First-principles data

PBEsol predicts that YNiCuZn (R3m) has a lowest zone-center optical phonon frequency (negative if imaginary) of 96.69 cm⁻¹.